SrCd2 [Imma], (110) surface, ending in Cd over Sr | r2SCAN | surface energy: 0.75 J/m2